{"formula": "GdLaO₂", "sg": "R3̄m", "xc": "rMS-RPBEl", "density of states within about 0.4 eV of the Fermi level [states/eV per atom]": 0.394, "spin polarisation near the Fermi level [%]": -2.93, "largest spin moment on one atom [μB]": 6.782}
{"formula": "Zr₂PdNiGe₄", "sg": "Pm", "case": "Sb_Ge center (next to 3 Ge, 2 Ni, 2 Pd and 2 Zr), 1 in 16", "xc": "r2SCAN+rVV10", "density of states within about 0.4 eV of the Fermi level [states/eV per atom]": 0.377}
{"formula": "V₃Te₂", "sg": "I4/mmm", "case": "S_Te center, 1 in 10", "xc": "r2SCAN+D3(BJ)", "density of states within about 0.4 eV of the Fermi level [states/eV per atom]": 0.696}
{"formula": "Sr₃Ir₄Sn₄", "sg": "I4̄2m", "case": "neutral Sn_Sr center, 33-atom cell", "xc": "r²SCAN", "density of states within about 0.4 eV of the Fermi level [states/eV per atom]": 0.460}
{"formula": "Zr6GaBi2", "sg": "P-62m", "case": "neutral Zr-on-Bi antisite, 27-atom cell", "xc": "LDA", "density of states within about 0.4 eV of the Fermi level [states/eV per atom]": 0.770}
{"formula": "TiFeP", "sg": "P6̄2m", "case": "S_P center (next to 3 Fe and 6 Ti), 1 in 9", "xc": "HSE06", "density of states within about 0.4 eV of the Fermi level [states/eV per atom]": 0.319}
{"formula": "Sn₂Si₅C", "sg": "Pm", "case": "neutral Si_C center, 32-atom cell", "xc": "HSE06", "density of states within about 0.4 eV of the Fermi level [states/eV per atom]": 0.137}
{"formula": "Ga₂BP₂Sb", "sg": "F222", "xc": "PBEsol", "density of states within about 0.4 eV of the Fermi level [states/eV per atom]": 0.207}